Formula, Space group, Case, Theory, Remark, "Q (V_Al mechanism, equilibrium, Pt-rich, from the most stable site) [eV]", "Activation energy for Al-vacancy-mediated diffusion at equilibrium under Al-rich conditions, referenced to the most stable site [eV]"
platinum dialuminide, "Fm-3m, No. 225", "Na solute, chemical-potential range limited by precipitation of the pure elements or by vacancies forming spontaneously, without other compounds as competing phases", optB86b-vdW on r²SCAN geometries, the same calculation in r2SCAN missed its lab check, 1.61, 2.93